First-principles data

r²SCAN run on GeSiVW (Pmm2, #25), in the unit cell of WTiSiGe finished: avg. NN distance r_NN = 2.592 Å, mean distance between the vanadium site and the 12 closest atoms = 2.807 Å
GGA-PBEsol run on Pd₃PtSr₂ (R3̄m, #166) finished: density of states within about 0.2 eV of the Fermi energy = 0.557 states/eV per atom, G_H = 42.63 GPa, E_VRH = 112.8 GPa, elastic modulus C11 = 162.0 GPa, elastic modulus C12 = 78.67 GPa, elastic modulus C13 = 72.29 GPa
GGA-PBEsol run on PbSiO4 (Cmmm) finished: G_H = 78.72 GPa, E_VRH = 208.6 GPa, ν (Hill average) = 0.325, longitudinal wave speed c_L in a polycrystal = 6.297 km s⁻¹, polycrystalline transverse sound velocity = 3.207 km s⁻¹, Θ_D (elastic) = 483.7 K
GGA-PBEsol run on Ba₂F₂FeO₂ (I4/mmm, #139) finished: polycrystalline transverse sound velocity = 2.608 km s⁻¹, Θ_D (elastic) = 341.4 K
GGA-PBEsol run on KNaS (P63/mmc) (remark: without LO-TO splitting) finished: ω_max(Γ) = 247 cm⁻¹
r²SCAN run on AgIn₂La (R3m, #160) finished: E_form = -0.40 eV/atom
r²SCAN run on ordered Ba₀.₅Sr₀.₅Au (P4/mmm, #123) (remark: doubtful) finished: average band velocity magnitude at E_F = 4.705 10⁵ m/s
MS2 run on CuPt₂Y (P4/mmm, #123), in the unit cell of YPt₂Pd finished: calculated energy band gap = 0.00 eV
PET-OMat-S (machine-learned potential) run on 2H-aluminum phosphide, +0.8% equibiaxial strain in (0001) finished: volume = 21.1 Å^3/atom
PET-OMat-S (machine-learned potential) run on RbNaMgCl4 (I4mm) (remark: without LO-TO splitting) finished: ω_max(Γ) = 272 cm⁻¹
BLYP+SOC run on AlMg₄Pd (I422, #97) finished: volume = 20.4 Å^3/atom
GGA-PBEsol run on RuWCN (I41md) finished: volume = 10.5 Å^3/atom
HSE run on F₂NaSe₂ (C2/m, #12) (remark: without LO-TO splitting) finished: ω_max(Γ) = 420 cm⁻¹
CAM-B3LYP run on ordered Ge₀.₂₅Si₀.₇₅ (Pmma, #51), -1% uniaxial deformation along [100] finished: calculated direct band gap = 3.925 eV
r²SCAN run on cesium dichloroiodide (P6₃/mmc, #194) finished: calculated energy band gap = 2.75 eV
GGA-PBEsol run on Fe₂NiPt₃ (C2/m, #12) (remark: without LO-TO splitting) finished: ω_max(Γ) = 243 cm⁻¹
GGA-PBEsol run on RbSrBi (P4/nmm) finished: bulk modulus B = 15 GPa
LAK run on FeMn₂Ni (Pmm2, #25), at a pressure of 6 GPa finished: density of states within about 0.2 eV of the Fermi energy = 1.042 states/eV per atom, average band velocity magnitude at E_F = 2.268 10⁵ m/s
WC run on NiTaTi₂ (P4/mmm, #123), in the unit cell of Ti₂MoNi finished: calculated energy band gap = 0.00 eV
HSE run on CdTa₈ (I4/mmm, #139) finished: volume = 18.3 Å^3/atom
r²SCAN run on ordered LiIn₀.₅Ga₀.₅S₁.₅Se₀.₅ (P1, #1) finished: hole effective mass m_h* harmonically averaged over directions = 0.646 m_0, highest Gamma-point phonon wavenumber of the calculated cell = 379.3 cm⁻¹, E_mix (ref. Li₂In₂S₃Se and Li₂Ga₂S₃Se, both C2) = 1.461 meV/atom
HISS run on Ag2CdSnSeS3 (Pm) (remark: doubtful: this method may have relaxed the cell to another structure than the given one) finished: calculated energy band gap = 0.72 eV
WC run on AlPdTi (P6₃/mmc, #194), +2% equibiaxial strain in (0001), other strain components zero finished: density of states within about 0.2 eV of the Fermi energy = 0.741 states/eV per atom
r²SCAN run on Zn4STe3 (Pmm2) finished: ρ = 5.378 g/cm^3, avg. NN distance r_NN = 2.497 Å, a = 4.205 Å, lattice parameter b = 8.428 Å, c-axis lattice parameter = 5.894 Å, mean interatomic distance between zinc and its 4 nearest neighbouring atoms = 2.574 Å
HSE run on CsI₆LaLiNa (R3, #146) (remark: doubtful: it includes the strain energy of another functional's geometry) finished: E_mix (ref. CsNa₂LaI₆ and CsLi₂LaI₆, both R3) = -2.115 meV/atom
r2SCAN+rVV10 run on Al₂B (P3̄m1, #164), in the unit cell of Al₂C finished: calculated energy band gap = 0.00 eV
r²SCAN run on BiCdInMg (Pmmm, #47), -1.6% uniaxial deformation along [001] finished: a = 4.346 Å, lattice parameter b = 4.475 Å, c-axis lattice parameter = 5.198 Å, ρ = 7.564 g/cm^3, avg. NN distance r_NN = 3.119 Å, shortest Cd nearest-neighbour distance = 3.119 Å
HISS run on In4NAs3 (P3m1) finished: calculated energy band gap = 0.00 eV
vdW-DF run on CuAl2-type Ta2Ni (I4/mcm) (remark: without LO-TO splitting) finished: ω_max(Γ) = 320 cm⁻¹
PBEsol+D3(BJ) run on Ba₂BeN₂ (I4/mmm, #139), +1.5% uniaxial deformation along [100] (remark: doubtful) finished: ε(0) = 40.3
MS2 run on AuCoIn₃ (P3m1, #156), at a pressure of 3 GPa finished: volume = 18.6 Å^3/atom
SevenNet-l3i5 (machine-learned potential) run on ordered MnAs₂.₅P₁.₅ (P1, #1) finished: G_H = 36.15 GPa, E_VRH = 97.15 GPa, highest Gamma-point phonon wavenumber of the calculated cell = 393.7 cm⁻¹, ν (Hill average) = 0.344, longitudinal wave speed c_L in a polycrystal = 5.232 km s⁻¹, polycrystalline transverse sound velocity = 2.554 km s⁻¹